Simulation summary

* CdHgZn2Se4 (R3m): PBEsol elastic tensor component C44 17.10 GPa, Poisson's ratio (Voigt–Reuss–Hill average) 0.346, polycrystalline longitudinal elastic wave velocity vl 3.639 km/s, aggregate shear-wave velocity VS 1.767 km/s, Debye temperature derived from elastic moduli 201.3 K
* Cu10InSn (C2/m), (010) biaxial strain, ε = -0.8%: PBEsol (remark: without LO-TO splitting) highest Γ-point phonon frequency 245 cm⁻¹
* Hf2GaZn3 (R-3m): optB88-vdW mean atomic volume 17 Å3/atom
* Cd5ZnS4Se2 (Pmm2): PBEsol computed Eg (direct) 0.830 eV
* Fe6AlGaSi4 (I4/mmm), [001] axis strained uniaxially by +1.5%: PBEsol lowest q = 0 optical phonon frequency ν_opt (minus sign if imaginary) 138.5 cm⁻¹
* BaAu2Cu3 (P6/mmm): PET-OMat-S (machine-learned potential) lowest q = 0 optical phonon frequency ν_opt (minus sign if imaginary) 47.46 cm⁻¹
* NbRhPtPd (I-4m2), using the NbRhPtCu cell parameters: PBEsol phonon contribution to the basal-plane electrical resistivity at 300 K 17.70 micro-ohm cm, phonon-limited resistivity along the c axis at 300 K 12.82 micro-ohm cm, dimensionless electron–phonon coupling λel-ph 0.270, average distance an electron travels between collisions at 300 K 8.817 nm
* SnTiS2Se2 (P3m1): r2SCAN+rVV10 (remark: without LO-TO splitting) highest Γ-point phonon frequency 351 cm⁻¹
* Ag9Au (P4/mmm): PET-OMat-S (machine-learned potential) ΔEf 0.0 eV per atom
* Cu3AuAl4 (P4/mmm): WC DOS within ~0.2 eV of EF 0.307 states/eV per atom
* B3PAsSb (P3m1), +0.8% uniaxial strain along [0001]: PBEsol computed Eg (direct) 1.540 eV
* MgZrPd2 (Fm-3m): SevenNet-0 (machine-learned potential) (remark: without LO-TO splitting) highest Γ-point phonon frequency 242 cm⁻¹
* SrCa2SSe2 (Immm), -3.6% equibiaxial strain in (001), other strain components zero: r²SCAN static relative permittivity 10
* Cd2Mg2SSe3 (P3m1): PBEsol elastic tensor component C13 37.76 GPa, elastic tensor component C33 78.17 GPa, elastic tensor component C44 13.56 GPa, Poisson's ratio (Voigt–Reuss–Hill average) 0.366, polycrystalline longitudinal elastic wave velocity vl 4.095 km/s, aggregate shear-wave velocity VS 1.884 km/s
* Cs2NiF5 (P4/mmm): PBEsol mean atomic volume 20 Å3/atom
* Mn2FeSn3 (Cmmm): LDA magnetization M 0.9 μB/atom